Formula & System & Functional & Remark & Result \\
\hline
bare α-Al2O3(0001) & ordered monolayer of the thiol C2H6S (R-SH → RS* + H*, R = ethyl, H* on a surface anion), 5.11 molecules per nm², 1 per cell & optB88-vdW on rev-vdW-DF2 geometries & this kind of calculation missed its lab check; such changes were mostly too negative & coating-induced work function change Δφ from the vacuum level shift under flat-band conditions 0.53 eV \\
bare monoclinic HfO2(001) & ordered monolayer of the sulfonic acid C4H10O3S (R-SO3H → RSO3* + H*, R = butyl, H* on a surface anion), 3.79 molecules per nm², 1 per cell & BEEF-vdW on rev-vdW-DF2 geometries & this kind of calculation missed its lab check; such changes were mostly too negative & coating-induced work function change Δφ from the vacuum level shift under flat-band conditions -1.32 eV \\
bare W(110) substrate & ordered monolayer of the carboxylic acid C12H24O2 (R-COOH → RCOO* + ½ H2, R = undecyl), 3.54 molecules per nm², 1 per cell & optB88-vdW on rev-vdW-DF2 geometries & this kind of calculation missed its lab check; such changes were mostly too negative; noisy by about 0.05 eV; a carboxylate has bent over, and binds through its carbon too & change in work function after coating (Δφ) -0.99 eV \\
bare Au(111) substrate & ordered monolayer of the phosphonic acid C12H27O3P (R-PO(OH)2 → RPO3H* + ½ H2, R = dodecyl), 3.92 molecules per nm², 2 per cell & optB88-vdW on rev-vdW-DF2 geometries & this kind of calculation missed its lab check; such changes were mostly too negative; noisy by about 0.05 eV; without the herringbone reconstruction & change in work function after coating (Δφ) -1.07 eV \\
bare Mo(110) substrate & ordered monolayer of the alkyne C10H18 (R-C≡CH → RCC* + ½ H2, R = octyl), 4.77 molecules per nm², 1 per cell & BEEF-vdW on rev-vdW-DF2 geometries & this kind of calculation missed its lab check; such changes were mostly too negative & change in work function after coating (Δφ) -0.75 eV \\
bare Cu(100) substrate & ordered monolayer of the sulfonic acid C12H26O3S (R-SO3H → RSO3* + ½ H2, R = dodecyl), 3.94 molecules per nm², 1 per cell & rev-vdW-DF2 & this kind of calculation missed its lab check; such changes were mostly too negative & change in work function after coating (Δφ) -1.96 eV \\
α-quartz SiO2(0001) with 9.7 geminal silanols per nm² & ordered monolayer of the silanetriol C4H12O3Si (O-H* + R-Si(OH)3 → O-Si(OH)2R* + H2O, R = butyl), 3.25 molecules per nm², 2 per cell & r2SCAN+rVV10 on rev-vdW-DF2 geometries & this kind of calculation missed its lab check; such changes were mostly too negative; the silanes aren't cross-linked; includes a rearrangement of the surface & coating-induced work function change Δφ from the vacuum level shift under flat-band conditions -0.30 eV \\
bare Cu2O(111) & ordered monolayer of the carboxylic acid C12H24O3 (R-COOH → RCOO* + H*, R = 11-hydroxyundecyl, H* on a surface anion), 4.84 molecules per nm², 3 per cell & rev-vdW-DF2 & this kind of calculation missed its lab check; such changes were mostly too negative; a non-stoichiometric surface may be more stable; not every molecule is bonded to the surface; protons moved, so the layer isn't quite the equation's product; includes a rearrangement of the surface & coating-induced work function change Δφ from the vacuum level shift under flat-band conditions -1.02 eV \\
adsorbate-free anatase TiO2(101) & ordered monolayer of the carboxylic acid C19H38O2 (R-COOH → RCOO* + H*, R = octadecyl, H* on a surface anion), 2.58 molecules per nm², 1 per cell & r2SCAN+rVV10 on rev-vdW-DF2 geometries & this kind of calculation missed its lab check; such changes were mostly too negative & coating-induced work function change Δφ from the vacuum level shift under flat-band conditions -1.08 eV \\
clean (100) facet of TiN & ordered monolayer of the amine C18H39N (R-NH2 → RNH2*, R = octadecyl), 3.74 molecules per nm², 1 per cell & rev-vdW-DF2 & this kind of calculation missed its lab check; such changes were mostly too negative & change in work function after coating (Δφ) -1.53 eV \\
clean (10-10) facet of AlN & ordered monolayer of the thiol C18H38S (R-SH → RS* + H*, R = octadecyl, H* on a surface anion), 3.24 molecules per nm², 1 per cell & BEEF-vdW on rev-vdW-DF2 geometries & this kind of calculation missed its lab check; such changes were mostly too negative & coating-induced work function change Δφ from the vacuum level shift under flat-band conditions -0.82 eV \\
bare Ag(111) substrate & ordered monolayer of the phosphonic acid C12H27O3P (R-PO(OH)2 → RPO3H* + ½ H2, R = dodecyl), 3.97 molecules per nm², 2 per cell & BEEF-vdW on rev-vdW-DF2 geometries & this kind of calculation missed its lab check; such changes were mostly too negative & change in work function after coating (Δφ) -0.40 eV \\
clean monoclinic WO3(001) & ordered monolayer of the thiol C12H23F3S (R-SH → RS* + H*, R = 12,12,12-trifluorododecyl, H* on a surface anion), 1.84 molecules per nm², 1 per cell & r2SCAN+rVV10 on rev-vdW-DF2 geometries & this kind of calculation missed its lab check; such changes were mostly too negative; protons moved, so the layer isn't quite the equation's product & coating-induced work function change Δφ from the vacuum level shift under flat-band conditions -1.07 eV \\
bare Co(0001) & ordered monolayer of the carboxylic acid C5H10O2 (R-COOH → RCOO* + ½ H2, R = butyl), 5.44 molecules per nm², 2 per cell & BEEF-vdW on rev-vdW-DF2 geometries & this kind of calculation missed its lab check; such changes were mostly too negative & change in work function after coating (Δφ) -1.38 eV \\
H-capped Si(111) (every first-layer Si bearing a single H) & ordered monolayer of the alkene C10H20 (Si-H* + R-CH=CH2 → Si-CH2CH2R*, R = octyl), 3.91 molecules per nm², 2 per cell & rev-vdW-DF2 & this kind of calculation missed its lab check; such changes were mostly too negative & coating-induced work function change Δφ from the vacuum level shift under flat-band conditions -0.74 eV \\
(100)-oriented germanium (2x1 reconstruction, each dimer atom passivated by one hydrogen atom) & ordered monolayer of the alkene C12H7F17 (Ge-H* + R-CH=CH2 → Ge-CH2CH2R*, R = 1H,1H,2H,2H-perfluorodecyl), 3.13 molecules per nm², 2 per cell & r2SCAN+rVV10 on rev-vdW-DF2 geometries & this kind of calculation missed its lab check; such changes were mostly too negative & coating-induced work function change Δφ from the vacuum level shift under flat-band conditions 0.51 eV \\
bare Ta(110) substrate & ordered monolayer of the carboxylic acid C5H10O2 (R-COOH → RCOO* + ½ H2, R = butyl), 4.35 molecules per nm², 1 per cell & optB88-vdW on rev-vdW-DF2 geometries & this kind of calculation missed its lab check; such changes were mostly too negative; noisy by about 0.05 eV; a carboxylate has bent over, and binds through its carbon too & change in work function after coating (Δφ) -1.54 eV \\